Calculated properties

[DFT-r2SCAN] h-BN in P63/mmc, hexagonal, Al_B-C_B associate, -1 charge state, lattice parameters fixed at experimental values (remark: such values missed their lab check): initial-state N 1s binding-energy shift from the perfect crystal (one atom 1.0 Å from the defect's centre) = -0.52 eV, initial-state N 1s binding-energy shift from the perfect crystal (one atom 1.8 Å from the defect's centre) = -2.06 eV, initial-state N 1s binding-energy shift from the perfect crystal (one atom 2.2 Å from the defect's centre) = 0.77 eV, initial-state N 1s binding-energy shift from the perfect crystal (one atom 2.3 Å from the defect's centre) = -2.20 eV, initial-state N 1s binding-energy shift from the perfect crystal (one atom 3.0 Å from the defect's centre) = 0.84 eV, initial-state N 1s binding-energy shift from the perfect crystal (one atom 3.3 Å from the defect's centre) = -1.50 eV
[DFT-r2SCAN] hexagonal GaN, Li_Ga-S_N associate, charge state -1 (remark: such values missed their lab check): initial-state N 1s binding-energy shift from the perfect crystal (mean over 3 atoms 2.4 Å from the defect's centre) = -1.49 eV